formula	symmetry	system	theory	remark	result
Lu2O5Zr	#63	-	r2SCAN	without LO-TO splitting	highest phonon wavenumber at q = 0 (without LO–TO splitting) 721 1/cm
CaO8SnV2	#12	evaluated at temperature T = 300 K	r2SCAN	-	frequency ω at which the normalized cumulative κL of 100 nm grains reaches 50% 77 1/cm; frequency ω at which the normalized cumulative κL of 100 nm grains reaches 90% 272 1/cm